DFT results

| formula | space group | case | method | remark | result | lab value |
|---|---|---|---|---|---|---|
| MnFe₄PtNi₄ | P4mm | - | HSE | - | theoretical electronic band gap 0.00 eV | - |
| Sc₅Bi₄Te | I4/m | - | MACE-MPA-0 (machine-learned potential) | - | G_Hill 36.73 GPa; E_VRH 91.44 GPa; second-order elastic constant C11 123.9 GPa; second-order elastic constant C12 32.59 GPa; second-order elastic constant C13 22.27 GPa; second-order elastic constant C33 135.0 GPa | - |
| Sc₂NiIn | P4/mmm | (110) slab, d_slab = 6.7 Å | HSE | - | theoretical electronic band gap 0.00 eV | - |
| NiAs-type BaO | P63/mmc | - | RS-DDH | - | theoretical widest DOS gap near the Fermi level E_F 4.489 eV; theoretical energy separation between the highest filled and lowest empty states 4.489 eV | BaO (NaCl structure, Fm-3m): band gap 3.98 eV (2 K, direct, at X) |
| In3AlSb4 | P3m1 | (11-20) surface, 6.8 Å film | HSE | - | E_vac − E_CBM 4.15 eV | - |
| cinnabar-type cadmium telluride | - | Ni incorporated on the Cd sublattice, with 16.7% nickel | TM | doubtful: the moment doesn't fit the electron count, so bands are partly filled on this k-mesh | net spin magnetization integrated over the cell 1.236 μB; maximum local spin moment 0.755 μB | - |
| cubic calcium metasilicate perovskite | - | Pd incorporated on the Ca sublattice, with 25% palladium | PBE0-1/3 | doubtful: the cells may differ in a second way, such as a distortion that only some of them made, so their differences needn't come from the stated change | theoretical widest DOS gap near the Fermi level E_F 4.461 eV; theoretical energy separation between the highest filled and lowest empty states 4.461 eV | - |
| MgLa₂Ge₂ | P4/mbm | neutral antisite Ge on the Mg sublattice, 30-atom supercell, referenced to the pure elements | DFT-LDA | doubtful: it includes the strain energy of another functional's geometry | ΔE_f 0.43 eV | - |
| chromium dinitride (CrN₂) | P-6m2 | (11-20) slab, d_slab = 8.0 Å | GGA-PBEsol | - | maximum local spin moment 1.786 μB | - |
| sodium thiocarbonate (Na₂CS₃) | C2/c | neutral antisite S on the C sublattice, cell size N_atoms = 36 | r²SCAN | - | mean outward NN displacement Δr around the defect 0.196 angstrom; maximum host-atom displacement 0.370 angstrom | - |
| CaZnGe | P-6m2 | - | MACE-MPA-0 (machine-learned potential) | - | formation energy per atom -0.52 eV atom⁻¹ | - |
| PtAlO₄ | Pmmm | - | TPSS | - | formation energy per atom -1.41 eV atom⁻¹ | - |
| SnGe₂Si₃N₈ | Imm2 | neutral N monovacancy (next to 1 Ge and 3 Si), cell size N_atoms = 28 | N12 | - | theoretical widest DOS gap near the Fermi level E_F 0.664 eV; theoretical energy separation between the highest filled and lowest empty states 0.000 eV | - |
| YAgSe2 | P212121 | (001) surface, 13.6 Å film | HSE | - | theoretical lowest direct band-gap energy E_dir 2.172 eV | - |
| Sc₈Se₆Te₃S₃ | P2/m | - | MACE-MPA-0+D3(BJ) (machine-learned potential) | - | V/N 24.0 Å^3/atom | - |
| WAlO₄ | C2/m | - | HSE | - | theoretical lowest direct band-gap energy E_dir 2.393 eV | - |
| VGa3 | I4/mmm | Al substituting for Ga (site 2 of 2), 1 in 27 | r²SCAN | - | DOS near E_F (about ±0.4 eV) 0.235 states/eV per atom | - |
| SnGeTe₂ | Fdd2 | (100) slab, d_slab = 10.8 Å | r²SCAN | - | mean nearest-neighbour distance 2.833 angstrom; distance between the top and bottom atomic planes of the slab 8.511 angstrom; shortest nearest-neighbor distance 2.637 angstrom | - |
| Ba₂TlNbO₆ | R-3 | neutral interstitial H, 30-atom supercell, referenced to the pure elements | r²SCAN | - | ΔE_f 0.93 eV | - |
| Co₃CuAl₄ | P4/mmm | - | GGA-PBEsol | - | theoretical electronic band gap 0.00 eV | - |
| barium thioaluminate (BaAl₂S₄) | Cccm | - | r²SCAN | - | formation energy per atom -1.75 eV atom⁻¹ | - |
| Pd₃NiGa₄ | R3 | Zn incorporated on the Ga sublattice (next to 6 Ga, 1 Ni and 6 Pd), with 12.5% zinc | r²SCAN | - | cell parameter a 6.860 angstrom; cell length c 8.319 angstrom; average bond length at the dopant site (13 nearest neighbors) 2.766 angstrom; relative change in volume per atom -0.284 % | - |
| Sn₅Si₇ | Pmm2 | neutral Si monovacancy (site 3 of 7), cell size N_atoms = 24 | r²SCAN | - | theoretical energy separation between the highest filled and lowest empty states 0.000 eV | - |
| In₃PAs₂ | P-3m1 | (10-10) slab, d_slab = 6.8 Å | HISS | doubtful: it includes the strain energy of another functional's geometry | γ_surf 0.54 J/m^2 | - |